Simulation summary

H2Ni3O10RaV2 (R-3m); HSE06; highest Ni on-site moment magnitude within atom-centered spheres 1.69 μ_B
Ba2O6ScSn (Fm-3m); r²SCAN; imaginary dielectric function ε2 (interband only) at 0.5 eV 4.2; imaginary dielectric function ε2 (interband only) at 0.75 eV 0.77; imaginary dielectric function ε2 (interband only) at 1 eV 0.48; imaginary dielectric function ε2 (interband only) at 1.25 eV 0.76; imaginary dielectric function ε2 (interband only) at 1.5 eV 0.83; imaginary dielectric function ε2 (interband only) at 2 eV 0.08
Pt6CuZn5 (Immm); r²SCAN; ρλ figure of merit along the worst transport axis 14.5 ×10⁻¹⁶ Ω m²
InRhTb4 (F-43m); r²SCAN; imaginary dielectric function ε2 (interband only) at 0.5 eV 78; imaginary dielectric function ε2 (interband only) at 0.75 eV 51; imaginary dielectric function ε2 (interband only) at 1 eV 41; imaginary dielectric function ε2 (interband only) at 1.25 eV 34; imaginary dielectric function ε2 (interband only) at 1.5 eV 21; imaginary dielectric function ε2 (interband only) at 2 eV 16